crystal  symmetry  theory  result
K₂SrThSe₄  P2/m, #10  r2SCAN+rVV10  formation energy from the elements -1.98 eV atom⁻¹
HfTa₂Cr₈Al  P3m1, #156  DFT-r2SCAN  Fermi-level density of states 0.62 per eV per atom
Ce₄HfO₁₀  R3̄m, #166  DFT-r2SCAN  electron DOS effective mass 19 m_0; effective conduction band density of states (300 K) 2.1e+21 per cm³; spacing of the two lowest CBs 0.01 eV; hole eff. mass 2.4 m_0; valence-band density-of-states effective mass 4.3 m_0; valence band effective density of states Nv at 300 K 2.3e+20 per cm³
Pt₄GaSi₃  Pm, #6  DFT-r2SCAN  cell volume per atom 15.2 Å3/atom
RbCr4TiSe8  C2/m  DFT-r2SCAN  rubidium electric field gradient (Vzz) 4.98 ×10²¹ V/m²; EFG asymmetry parameter η at the Rb site 0.40; size of the Rb NMR quadrupolar coupling CQ 16.1 MHz; highest zero-field quadrupole resonance frequency of the Rb nuclei 8.25 MHz; titanium electric field gradient (Vzz) -3.64 ×10²¹ V/m²; EFG asymmetry parameter η at the Ti site 0.45
Ba₂Pd₃ZnGe₄  P4̄m2, #115  DFT-r2SCAN  occupation n_5p per Ba atom 6.0; centre of gravity of the occupied Ba 5p states with respect to the Fermi energy -13.16 eV; occupation n_4d per Pd atom 9.3; centre of gravity of the occupied Pd 4d states with respect to the Fermi energy -3.26 eV; occupation n_3d per Zn atom 10; centre of gravity of the occupied Zn 3d states with respect to the Fermi energy -7.35 eV
GdS₂  P2₁/c, #14  DFT-r2SCAN  CBM effective mass 0.42 m_0
Mg(AsF₆)₂  P1̄, #2  r2SCAN+rVV10 shifted to the HSE06 gap  E_onset (direct absorption, α = 1/μm) 7.90 eV; calculated E_onset − Eg 0.16 eV; E_onset (direct absorption, α = 10/μm) 8.50 eV; direct-transition absorption coefficient α(589 nm) 0.00 per μm; photovoltaic efficiency limit of a 0.5 μm film from direct optical transitions 0.0 %
Cs3KOs2O8  P-3m1  DFT-HSE06  calculated minimum direct energy gap 2.53 eV
Rb2SnSb  Pbcm  r2SCAN+rVV10  mean Bader charge on rubidium atoms 0.72 e; mean Bader charge on tin atoms -0.28 e; mean Bader charge on antimony atoms -1.16 e
Fr₂NaGdBr₆  Fm3̄m, #225  r2SCAN+rVV10  formation energy from the elements -2.07 eV atom⁻¹
CsCuBrCl  Cmcm, #63  r2SCAN+rVV10  c-axis hole effective mass 1.7 m_0; mh* (∥ a) 3.9 m_0